DFT results

- Pd2GeSiSe2 (Pc): HSE06 hybrid DFT calculated electronic band gap 0.2 eV
- KZnP (P63/mmc): r2SCAN+rVV10 with independent particles and HSE06's gap ε_∞ (IPA) 6.75, difference in optical absorption threshold between polarizations 1.17 eV, theoretical maximum solar cell efficiency for a film 500 nm thick 24.7 %, optical absorption coefficient α at 589 nm 2.39 per μm
- Zr2PTe2 (R-3m): r2SCAN meta-GGA width of the energy window where the principal components of Re ε differ in sign 0.32 eV, C*_ab 4, perceptual lightness L* 70, CIE a* -4, CIELAB yellow-blue coordinate b* 2, minimum plasma energy over polarizations 1.51 eV
- BiLaOSe2 (P4/nmm): r2SCAN meta-GGA ρ 6.85 g/cc, E_compound − E_competing phases -5 meV per atom, cohesive energy of the solid 4.74 eV atom⁻¹
- spinel Y2CdS4 (Fd-3m): r2SCAN+rVV10 ΔE_f -2.0 eV atom⁻¹
- RbHSe (P6_3mc): r2SCAN meta-GGA mean atomic volume 31 A^3/atom
- PaNaO3 (R3c): r2SCAN+rVV10 (remark: without LO-TO splitting) highest optical phonon frequency at Γ 791 cm^-1
- Cr2MgO7 (R-3): HSE06 hybrid DFT calculated electronic band gap 4.0 eV